- initially bare Ru(10-10), after adsorbing 6.5 F per nm², 0.92 nm² cell: r²SCAN+rVV10 (remark: from a provisional projection; its electronic state is in doubt; r2SCAN+rVV10's magnetism here may be an artefact) mean ICOHP of the intact Ru–Ru back bonds before modification, for surface Ru bonded to 1 F of the added atoms -1.64 eV, mean ICOHP of the intact Ru–Ru back bonds after modification, for surface Ru bonded to 1 added F -1.59 eV